DFT results

Q: What does BEEF-vdW give for vanadium substituting for titanium in ordered BaZr0.5Ti0.5O3 (Fm-3m, no. 225) (1 in every 4 substituted)?
A: The energy of substitution is 2.52 eV.

Task: estimate the MACE-MPA-0 (machine-learned potential) result for GeCr2VSe6 (R3).
Answer: B0 57 GPa

Q: What does DFT-PBEsol give for the (101) surface plane of Cu2Sc2Sn (P4/mbm, no. 127) (thickness t = 9.3 Å)?
A: The density of states N(E) averaged over approximately EF ± 0.2 eV is 0.804 states/eV per atom.

Task: estimate the GW (G₀W₀@PBEsol) result for the (11-20) surface plane of ordered Rb0.5Na0.5PbAs (P3m1, no. 156) (thickness t = 6.4 Å).
Answer: calculated VBM–CBM gap 1.26 eV

Task: estimate the DFT-r2SCAN result for antimony substituting for sulfur (site 2 of 3) in enargite-type copper thiophosphate (x_Sb = 3.12%).
Answer: lattice parameter a 7.223 Å, b-axis lattice constant 6.326 Å, lattice constant c 6.080 Å, average nearest-neighbor distance at the 4-coordinate dopant site 2.479 Å and change in average atomic volume 1.295 %

Task: estimate the GFN1-xTB (tight binding) result for Co substituting for Ni in Ti3NiS6 (P-31c) (1 in 4).
Answer: density of states N(E) averaged over approximately EF ± 0.4 eV 1.906 states/eV per atom

Q: What does DFT (LDA) give for tin substituting for aluminum (8-fold site) in Ag2Al9Ca3 (C2/m, no. 12) (1 in every 18 substituted)?
A: The density of states N(E) averaged over approximately EF ± 0.4 eV is 0.311 states/eV per atom.

Q: What does r2SCAN-L give for Ag5PdSn2 (P3m1, no. 156)?
A: The density of states N(E) averaged over approximately EF ± 0.4 eV is 0.336 states/eV per atom.